Simulation summary

* Ca8N5 (111) surface (C2/m): r²SCAN surface energy σ 0.58 J m-2
* reidite (ZrSiO4) (I41/a): r2SCAN+rVV10 crystal density 5.18 g/cm^3, energy above the convex hull of competing phases 54 meV atom⁻¹, cohesive energy per atom 7.12 eV atom⁻¹ [lab value: density = 5.19 g/cm³ (scheelite type)]
* LaScGe2O7 (C2): r²SCAN volume 13.7 Å^3/atom
* Ag2SiSe3 (P21/c), (100) surface: r²SCAN surface energy σ 0.27 J m-2
* ordered Ba0.2Sr0.8O (R-3m): r2SCANh ε_s 20.2
* Ag2Se3 (110) surface (Fdd2): r2SCAN+rVV10 surface energy σ 0.41 J m-2
* Sr3Pd2P3 (Cmcm): r²SCAN modulus of rigidity (G) 40 GPa, Young's modulus 100 GPa
* RhPd2Be3 (P-3m1), (10-10) surface: r²SCAN workfunction 4.70 eV
* monoclinic Nb6C5 (10-1) surface (C2/m): r²SCAN workfunction 3.66 eV
* NaInP2Se6 (110) surface (Fdd2): r²SCAN surface energy σ 0.23 J m-2
* Sr2CoTeO6 (P21/c): r2SCAN+U mean free path at which the normalized cumulative κ_ph reaches 0.5 at 300 K in r²SCAN+U BTE calculations 12.3 nm, r2SCAN+U BTE 4ph share of heat-carrying phonon scattering at T = 300 K 13.9 %, enhancement of lattice thermal conductivity by isotopic purification at 300 K (r2SCAN+U) 0.24 %
* VW2MnB4 (Imm2): r²SCAN modulus of rigidity (G) 217 GPa, Young's modulus 525 GPa
* ordered Mg0.25Cd0.75Se (P-43m): r²SCAN volume 28.2 Å^3/atom
* A-site-ordered perovskite YCu3Cr4O12: r2SCAN+U max. atomic moment 2.21 μB, μ_0M 0.00 T, E(lowest non-FM order) − E(FM) -120 meV per magnetic atom
* Li2W2O7 (P-1): DD-r2SCANH with spin-orbit coupling minimum direct energy gap less the fundamental gap with the dielectric-dependent hybrid DD-r²SCANH 0.06 eV
* TaMo3 (Pm-3n): r²SCAN net magnetization 0.00 μ_B/atom